First-principles data

Compound	Symmetry	Case	Functional	Remark	Result
orthorhombic Cu2AuI2Br2	Cmm2, No. 35	-	MS-PBEl	-	density of electronic states g(E) within roughly 0.4 eV on either side of the Fermi level 0.788 states/eV per atom
trigonal WNbSi2C4	P3m1, No. 156	B substitutional on C (BC) (next to 1 Si and 3 W), 1 out of 16	DFT (PBEsol)	-	density of electronic states g(E) within roughly 0.4 eV on either side of the Fermi level 0.356 states/eV per atom
trigonal Rh3Y2Mg	P-3m1, No. 164	-	r2SCAN+SOC	-	density of electronic states g(E) within roughly 0.4 eV on either side of the Fermi level 0.337 states/eV per atom
hexagonal Sn3Pd3Mg2	P63/mcm, No. 193	Li substitutional on Mg (LiMg), 1 out of 8	DFT (r2SCAN)	-	density of electronic states g(E) within roughly 0.4 eV on either side of the Fermi level 0.325 states/eV per atom
hexagonal TaTi5	P-62m, No. 189	-	HISS	-	density of electronic states g(E) within roughly 0.4 eV on either side of the Fermi level 0.891 states/eV per atom
rhombohedral Nb3TaCa3N8	R-3m, No. 166	P substitutional on N (PN) (3-fold site), doped with 6.25% phosphorus	DFT (PBEsol)	-	density of electronic states g(E) within roughly 0.4 eV on either side of the Fermi level 0.258 states/eV per atom
MgLaPt4Al2	R-3m	Cd substituting for Al, 1 in 8	DFT (r2SCAN)	-	density of electronic states g(E) within roughly 0.4 eV on either side of the Fermi level 0.368 states/eV per atom
trigonal GaIn5N5Sb	P3m1, No. 156	-	hybrid DFT (HSE06)	-	density of electronic states g(E) within roughly 0.4 eV on either side of the Fermi level 0.071 states/eV per atom
Ti3Rh6Sn2Ge	Immm	-	SG4	-	density of electronic states g(E) within roughly 0.4 eV on either side of the Fermi level 0.526 states/eV per atom; mixing energy relative to TiRh2Sn and TiRh2Ge in the I4/mmm structure 0.063 meV atom⁻¹
GaNb2C MAX phase	P63/mmc, No. 194	Si substitutional on Ga (SiGa), 1 out of 8	MGGAC	-	density of electronic states g(E) within roughly 0.4 eV on either side of the Fermi level 0.383 states/eV per atom
tetragonal Pd2GdO4	I41/a, No. 88	neutral Gd monovacancy (VGd), simulation box of 28 atoms	hybrid DFT (HSE06)	-	density of electronic states g(E) within roughly 0.4 eV on either side of the Fermi level 0.119 states/eV per atom; spin polarization P close to the Fermi level 48.49 %; net spin magnetisation per cell 16 Bohr magnetons; largest local spin magnetic moment μ_spin 6.937 Bohr magnetons
rhombohedral GaTi2C	R-3m, No. 166	-	hybrid DFT (HSE06)	-	density of electronic states g(E) within roughly 0.4 eV on either side of the Fermi level 0.262 states/eV per atom
tetragonal In2PdHf	P4/mmm, No. 123	Ge substitutional on In (GeIn), 1 out of 16	WC	-	density of electronic states g(E) within roughly 0.4 eV on either side of the Fermi level 0.414 states/eV per atom
monoclinic Ga8PtNiIr2Sr4	Cm, No. 8	-	rVV10	-	density of electronic states g(E) within roughly 0.4 eV on either side of the Fermi level 0.498 states/eV per atom
YSi3	I4/mmm	-	optB88-vdW	-	density of electronic states g(E) within roughly 0.4 eV on either side of the Fermi level 0.380 states/eV per atom
rhombohedral NbZr3Hf3N8	R-3m, No. 166	-	SOGGA	-	density of electronic states g(E) within roughly 0.4 eV on either side of the Fermi level 0.309 states/eV per atom
Pd8AuSn2	C2/m	-	DFT (r2SCAN)	-	density of electronic states g(E) within roughly 0.4 eV on either side of the Fermi level 0.425 states/eV per atom
tetragonal Ni3RuY2P4	P-4m2, No. 115	neutral P self-interstitial (P_i), simulation box of 30 atoms	HSE12s	-	density of electronic states g(E) within roughly 0.4 eV on either side of the Fermi level 0.313 states/eV per atom
tetragonal NiPd2Co2Fe5	P4/mmm, No. 123	Mn substitutional on Fe (MnFe) (next to 4 Co, 4 Fe and 4 Pd), doped with 20% manganese	r2SCAN+SOC	-	density of electronic states g(E) within roughly 0.4 eV on either side of the Fermi level 0.598 states/eV per atom; net spin magnetisation per cell 20.7 Bohr magnetons; largest local spin magnetic moment μ_spin 3.728 Bohr magnetons; largest magnitude of the atomic orbital moment μ_L 0.063 Bohr magnetons
triclinic SnInSe3	P-1, No. 2	-	DFT (PBEsol)	doubtful: the average over energy may be far from the value at the Fermi level itself, and can even change the other way	density of electronic states g(E) within roughly 0.4 eV on either side of the Fermi level 0.217 states/eV per atom
monoclinic W3NbSe6Te2	Pm, No. 6	-	DFT-LDA	-	density of electronic states g(E) within roughly 0.4 eV on either side of the Fermi level 0.314 states/eV per atom
Ta2NbMoB4	Amm2	neutral He interstitial, 24-atom cell	hybrid DFT (HSE06)	-	density of electronic states g(E) within roughly 0.4 eV on either side of the Fermi level 0.282 states/eV per atom
triclinic AgCa2TeO6	P1, No. 1	F substitutional on O (FO) (site 4 of 6), 1 out of 18	hybrid DFT (HSE06)	-	density of electronic states g(E) within roughly 0.4 eV on either side of the Fermi level 0.035 states/eV per atom
tetragonal Al2ZnLaSi	I4mm, No. 107	-	r2SCAN+SOC	-	density of electronic states g(E) within roughly 0.4 eV on either side of the Fermi level 0.427 states/eV per atom